Calculated properties

r2SCAN gives nitrogen at the Σ5 (310)[001] symmetric tilt grain boundary in fcc gold (one segregated atom for every 0.54 nm² of boundary) (remark: not checked against measurements) an E_seg^FS (interstitial site in bulk Au → most stable site on either fracture surface, negative = bound) of -1.36 eV.